crystal; symmetry; functional; remark; top optical phonon [cm-1]
lithium orthoantimonate (Li3SbO4); Pmn21; MACE-MPA-0 (machine-learned potential); without LO-TO splitting; 711